Ru (P6_3/mmc, No. 194), Os substituting for Ru at the (10-12) coherent twin boundary by RPBE on r2SCAN geometries (remark: not checked against measurements) => segregation energy E_seg at the fault-plane site with the smaller atomic volume, negative if segregation is favourable 0.004 eV
*CH3 decomposition to *CH2 + *H over Mo(110) already covered by 5.3 CH3/nm², 1.12 nm² cell by optB88-vdW//rev-vdW-DF2 (remark: the same calculation in rev-vdW-DF2 missed its lab check on clean surfaces' barriers; the layer rearranges into a higher form than its reference, and a lower one may exist) => Ea,rev (from separately adsorbed products) 1.00 eV
slab model of the orthorhombic Pca21 HfO2 (100) surface (free-standing, 6 cation layers), polar axis c, 1×2 cell, bare, doped with 1 Al for Hf and 1 interstitial H per 51 Å² cell, dopants in the second cation layer by r2SCAN+rVV10 (remark: this method missed its lab check; includes a lasting rearrangement of the host; the doped film is only metastable with the dopants in the middle) => dopant site energy relative to the mid-film position (negative = more stable) -0.874 eV per Al
aqueous equilibrium [Sn(H2O)6]⁴⁺ ⇌ [Sn(OH)(H2O)5]³⁺ + H⁺ by ωB97M-V/SMD//B3LYP-D4 with 12 explicit outer waters (remark: this method missed its lab check; the method's mean absolute error on like measurements is 1.6 log units) => acid dissociation constant (pKa) at 25 °C -6.3, standard reaction free energy ΔG° at 25 °C -36.1 kJ mol⁻¹
aqueous species In(C6H5O2)(H2O)5²⁺, octahedral, singlet, ligand bound by 1 phenolic O, protonated at phenolic O; ligand, in any protonation state: catecholate by B3LYP-D4/C-PCM with no outer waters => highest harmonic frequency 3796 cm⁻¹
Hf5Ir3 (P6_3/mcm, No. 193), r2SCAN structure by LAK + Boltzmann transport with a constant mean free path (remark: not checked against measurements) => transverse ordinary magnetoresistance Δρ/ρ0 (three-axis mean, B × mean free path = 100 T·nm) 5.0 %, transverse ordinary magnetoresistance Δρ/ρ0 (three-axis mean, B × mean free path = 1000 T·nm) 97 %, longitudinal Lorentz-force magnetoresistance Δρ/ρ0 (three-axis mean, B × mean free path = 100 T nm) 2.3 %, longitudinal Lorentz-force magnetoresistance Δρ/ρ0 (three-axis mean, B × mean free path = 1000 T nm) 27 %
single gas-phase pair of neutral B and Ta atoms, lowest electronic state found, the interaction energy over the bare nuclei's repulsion by scalar-relativistic r2SCAN (remark: not checked against measurements; lacks spin-orbit coupling, which matters here) => V(r)/[Z₁Z₂e²/(4πε₀r)] at a separation of 0.7 Å 0.0247, V(r)/[Z₁Z₂e²/(4πε₀r)] at a separation of 0.8 Å 0.0166, V(r)/[Z₁Z₂e²/(4πε₀r)] at a separation of 0.9 Å 0.0111, V(r)/[Z₁Z₂e²/(4πε₀r)] at a separation of 1 Å 0.00732, V(r)/[Z₁Z₂e²/(4πε₀r)] at a separation of 1.1 Å 0.00475, V(r)/[Z₁Z₂e²/(4πε₀r)] at a separation of 1.2 Å 0.00295
corundum (Al2O3), pair made of a C-on-O substitution and a Ga-on-Al substitution (CO–GaAl), charge +2, C1 symmetry by PBEsol at r2SCAN's lattice => average distance between the defect C atom and 2 neighboring O atoms 1.520 angstrom
planar-constrained layered hexagonal phase of Al0.75Sc0.25N with 8.33% of the cations replaced by Hf and 8.33% of the anions by C, stress-free, one quasi-random Al32Sc12Hf4C4N44 cell by HSE06 on r2SCAN+rVV10 geometries (remark: not checked against measurements) => total energy difference with respect to the wurtzite phase 95.7 meV per formula unit
polar o-ZrO2 with 3.12% of the cations replaced by Ca and 1.56% of the O sites left vacant as compensation, (111) film at -1% biaxial strain, one quasi-random Zr31CaO63 cell by DFT (PBEsol) (remark: not checked against measurements) => orientationally averaged static dielectric constant, clamped cell 25.8, static dielectric constant perpendicular to the film plane at constant strain 26.9, ε∞ (mean) 5.44, low-frequency dielectric constant along [100], the long axis, at constant strain 22.0, static dielectric constant along b at fixed strain 27.2, static dielectric constant along the polar c axis at fixed strain 28.1
PtCd (P4/mmm, No. 123), r2SCAN structure by r2SCAN meta-GGA => ρλ along the a axis at constant λ 12.6 ×10⁻¹⁶ Ω m², product of bulk resistivity and electron mean free path for current along c, with constant mean free path 9.32 ×10⁻¹⁶ Ω m², ρλ product (constant mean free path, from the direction-averaged conductivity) 11.3 ×10⁻¹⁶ Ω m²
a-SiO2 (1.4 free OH nm⁻²), etch step (*O)2SiF2 + Cl2(g) → (*O)SiClF2 + *OCl (Cl2 breaking the Si-O back bond; once the site has reacted with 1 HF), at the Si that starts bonded to F at 1.58, F at 1.58, O at 1.59 and O at 1.60 Å, whose 1.59 Å bond breaks, 1.45 nm² cell by r2SCAN+rVV10 (remark: this method missed its lab check on barriers; a lower path may exist; one patch of a glass that a learned potential made; one site of one small amorphous model; the surface is metastable, as it has a lower form) => Ea (from the adsorbed state) 2.98 eV, TS energy relative to isolated reactants 2.60 eV, backward activation energy Ea,b 1.32 eV, overall activation barrier ΔE‡ (largest uphill difference between any state and a subsequent one) 2.98 eV
amorphous In-Ga-Zn oxide (In:Ga:Zn = 4:2:3), Ga atom (bonded to 4 O; 2.70 Å from the defect) at interstitial H (charge +1; as a hydroxyl; nearest metals In at 2.7 Å, Ga at 2.7 Å, In at 2.8 Å, In at 2.8 Å and Ga at 3.2 Å) by LAK on r2SCAN geometries (remark: such values missed their lab check; a learned potential made the glass) => C_Q (e²qQ/h) of ⁷¹Ga 9.7 MHz
BaPdAs2 (Cmcm), r2SCAN structure, axes c < a < b by DFT (PBEsol) => Sharvin conductance per unit area through the (001) plane 0.393 ×10¹⁵ S/m², Sharvin conductance per unit area through the (100) plane 0.322 ×10¹⁵ S/m², Sharvin conductance per unit area through the (010) plane 0.161 ×10¹⁵ S/m², Sharvin conductance per unit area through the (110) plane 0.315 ×10¹⁵ S/m², Sharvin conductance per unit area through the (101) plane 0.387 ×10¹⁵ S/m², Sharvin conductance per unit area through the (011) plane 0.386 ×10¹⁵ S/m²
a-HfO2 with a surface OH coverage of 6.7 per nm², reaction HfCl4 → HfCl3* + Cl* at a full inhibitor layer of butylamine (bound by BuNH2 + OH* → C4H10N* + H2O; 4.2 per nm²), 1.19 nm² cell, gas at 10 Pa by transition-state theory on ωB97M-V//r2SCAN+rVV10 (remark: not checked against measurements; from a constrained structure, not a true saddle; one patch of a glass that a learned potential made; other bonds change too; with estimated vibrations) => decadic logarithm of the reverse reaction rate constant, k in s⁻¹, at 250 °C 6.2, log10 of the forward turnover frequency in s⁻¹ at 250 °C, neglecting the reverse reaction 4.1
Cu (Fm-3m, No. 225), freestanding 0.76-nm-thick (110)-oriented thin film, 6 atomic layers, with 5.5 O atoms/nm² adsorbed in an ordered layer on the top face, 300 K, current along [001] by RPBE on rescaled r2SCAN geometries (remark: not checked against measurements) => Sharvin conductance per unit width with EF shifted by -0.2 eV 4.85 G₀/nm, Sharvin conductance per unit width with EF shifted by -0.1 eV 5.74 G₀/nm, Sharvin conductance per unit width with EF shifted by +0.1 eV 5.46 G₀/nm, Sharvin conductance per unit width with EF shifted by +0.2 eV 5.41 G₀/nm